Calculations on ScHf₂N₃ (scandium hafnium nitride) [C2/m, monoclinic] with r2SCAN+rVV10 yield a magnetic moment per atom of 0.00 μB per atom.
With r²SCAN, we obtain for the Y-Co-Ga compound Y₄Co₄Ga [C2/m, monoclinic] (remark: the magnetic order is undecided) a magnetic moment per atom of 0.37 μB per atom.
Calculations on Hf₂TiO₆ (hafnium titanium oxide) [C2/c, monoclinic] with r²SCAN yield a magnetic moment per atom of 0.00 μB per atom.
With r2SCAN+rVV10, we obtain for Tm(SeO₃)F [P2₁/c, monoclinic] (remark: 4f moments left out) a magnetic moment per atom of 0.00 μB per atom.
Calculations on BiInTe (bismuth indium telluride) [P3̄m1, trigonal] with r2SCANh yield a magnetic moment per atom of 0.00 μB per atom.
Calculations on strontium pernitride [I4/mmm, tetragonal] with r²SCAN yield a magnetic moment per atom of 0.00 μB per atom.
With HSE06+D3, we obtain for AsN₉ [P2₁/c, monoclinic] a magnetic moment per atom of 0.00 μB per atom.
Calculations on SmTh3N4 [Pm-3m] with r²SCAN (remark: 4f moments left out) yield a magnetic moment per atom of 0.00 μB per atom.